DFT results

With PBE+D3(BJ), we obtain for a freestanding sheet of monoclinic Mo₂V₂Se₃Te₅ in Pm (2L) an average distance from each atom to its closest neighbor of 2.617 angstrom, a thickness d from the bottommost to the topmost atom of 23.03 angstrom and an average interlayer distance d of 12.70 angstrom.
Calculations on rhombohedral GeBi₂S₂Te₂(101̄1) surface in R3̄m (film thickness 10.6 Å) with PBE yield an average distance from each atom to its closest neighbor of 2.713 angstrom, a film thickness measured between the outermost atomic centers of 11.85 angstrom and a shortest interatomic distance of 2.376 angstrom.